Calculated properties

With vdW-DF-C09, we obtain for the (10-10) surface of Hf3Co2Au3 in P-62m (12.0 Å film) (remark: doubtful: it includes the strain energy of another functional's geometry) a specific surface energy of 2.9 J/m^2.
Calculations on the (010) face of Zn2HgTe3 in Cc (13.2 Å film) with HSEsol (remark: doubtful: it includes the strain energy of another functional's geometry) yield a specific surface energy of 0.3 J/m^2.
Calculations on the (11-20) face of 2H-NiBaO3 (5.6 Å film) with DFT-r2SCAN yield a specific surface energy of 1.0 J/m^2.
With DFT (LDA), we obtain for the (010) surface of VCr5 in Cmmm (6.0 Å film) (remark: doubtful: it includes the strain energy of another functional's geometry) a specific surface energy of 3.9 J/m^2.
With DFT-r2SCAN, we obtain for the (11-20) surface of NiAgF2 in R-3m (8.7 Å film) a specific surface energy of 0.7 J/m^2.
Calculations on the (110) face of CuScY in I4mm (7.0 Å film) with PET-OMat-S (machine-learned potential) yield a specific surface energy of 0.9 J/m^2.
Calculations on the (11-20) face of Zn4CdSeTe4 in R3m (6.4 Å film) with DFT-PBEsol yield a specific surface energy of 0.3 J/m^2.
Calculations on the (010) face of Hg3SSe2 in Cc (12.8 Å film) with DFT-HSE06 (remark: doubtful: it includes the strain energy of another functional's geometry) yield a specific surface energy of 0.2 J/m^2.
Calculations on the (10-10) surface of ScPd2Sn in P63/mmc (7.7 Å film) with r2SCAN+SOC (remark: doubtful: it includes the strain energy of another functional's geometry) yield a specific surface energy of 1.6 J/m^2.
With PET-MAD-S 1.6 (machine-learned potential), we obtain for the (001) face of GaPd8Ge2 in Immm (5.8 Å film) a specific surface energy of 1.3 J/m^2.
Calculations on the (100) face of Co2PdGe2 in P4/mbm (13.6 Å film) with DFT (LDA) (remark: doubtful: it includes the strain energy of another functional's geometry) yield a specific surface energy of 2.4 J/m^2.
Calculations on the (10-10) face of NiMnSe2 in P-3m1 (6.3 Å film) with DFT-r2SCAN yield a specific surface energy of 0.5 J/m^2.
Calculations on the (10-10) surface of ZrCoC in P-62m (5.1 Å film) with HSE12s (remark: doubtful: it includes the strain energy of another functional's geometry) yield a specific surface energy of 2.2 J/m^2.
With DFT-HSE06, we obtain for the (10-10) surface of Nb10Ge7 in P-31m (13.4 Å film) (remark: doubtful: it includes the strain energy of another functional's geometry) a specific surface energy of 2.1 J/m^2.
With DFT-r2SCAN, we obtain for the (110) face of Co4Fe5 in I4/mmm (5.9 Å film) a specific surface energy of 2.6 J/m^2.
With DFT-HSE06, we obtain for the (001) face of GaPdSc in Pnma (3.7 Å film) (remark: doubtful: it includes the strain energy of another functional's geometry) a specific surface energy of 1.7 J/m^2.